Simulation summary

Task: estimate the r²SCAN result for S_As (site 4 of 6) in Al4As6BIn in P3m1 (1 in 24).
Answer: a-axis lattice constant 3.971 angstrom, lattice parameter c 19.55 angstrom, mean distance between the dopant and its 4 nearest neighbours 2.510 angstrom and change in average atomic volume -0.315 %

Q: What does r²SCAN give for Au_Cu in magnesium lanthanum copper silicide MgLaCu2Si2 in C2/m (1 in 8)?
A: The a-axis lattice constant is 7.220 angstrom, the lattice constant b is 4.168 angstrom, the lattice parameter c is 7.195 angstrom, the mean distance between the dopant and its 7 nearest neighbours is 2.672 angstrom and the change in average atomic volume is 1.597 %.

Task: estimate the PBEsol result for TaMn3Cr2 intermetallic in Cmmm (remark: doubtful).
Answer: net magnetization 0.11 μB/atom

Task: estimate the r2SCAN-L result for Lu_La (next to 10 Ge and 2 Pt) in lanthanum platinum germanide La2PtGe3 in Pmm2 (1 in 8) (remark: doubtful: it includes the strain energy of another functional's geometry).
Answer: ΔE_sub 0.98 eV